Computed values

Calculations on an O vacancy in amorphous In-Ga oxide (In:Ga = 1:2) (180-atom sample no. 3) with HSE06 + transition-state theory with r2SCAN prefactors (remark: a learned potential made the glass; not checked against measurements) yield a log₁₀(D₀ / cm² s⁻¹) for charge state +2, 100–400 °C of -1.0. With HISS + transition-state theory with r2SCAN prefactors, we obtain for interstitial H in amorphous In-Ga-Zn-O with an In:Ga:Zn atomic ratio of 2:3:1 (174-atom sample no. 1) (remark: a learned potential made the glass; the activation energy is too high, to judge by measurements) a log₁₀(D₀ / cm² s⁻¹) for charge state +1, 100–400 °C of -1.0. With HSE06 (relaxed in HSE06) + transition-state theory with r2SCAN prefactors, we obtain for interstitial H in amorphous In-Ga-Zn oxide (In:Ga:Zn = 3:2:1) (174-atom sample no. 3) (remark: a learned potential made the glass; the activation energy is too high, to judge by measurements) a log₁₀(D₀ / cm² s⁻¹) for charge state +1, 100–400 °C of -0.1. Calculations on amorphous InGaZnO4 with an O vacancy, quenched at a rate of 270 K/ps (168-atom sample no. 8) with HISS + transition-state theory with r2SCAN prefactors (remark: a learned potential made the glass; not checked against measurements; corrected for the glass's own relaxation) yield a log₁₀(D₀ / cm² s⁻¹) for charge state +2, 100–400 °C of -1.7.